Simulation summary

[r2SCAN+rVV10] orthorhombic Sb2Se3 [Pnma], (201) surface, ending in Se over Sb, from the bulk band edges: electron affinity = 4.22 eV [expt.: Sb2Se3 (Pnma): electron affinity = 4.15 eV]
[r²SCAN] NaCl-type MgSe, (311) facet, outermost layer a half-occupied layer of Mg, subsurface Se, from the bulk band edges: electron affinity = 2.67 eV